| formula | system | method | remark | ΔE_rxn (separated products) [eV] | ΔE(ads. products), pre-desorption reaction energy [eV] | product desorption energy [eV] |
|---|---|---|---|---|---|---|
| otherwise H-passivated Si(001)-2×1 surface | reaction GeH3* + H* → GeH2* + H2(g) (elimination from an adsorbed fragment; the group's H leaves with the other site's H) at the two atoms of one dimer (Ge-GeH3 and Ge-H), 2.36 nm² simulation cell | RPBE//r2SCAN+rVV10 | not checked against measurements; the path's product lies well above the lowest | 1.84 | 1.83 | 0.01 |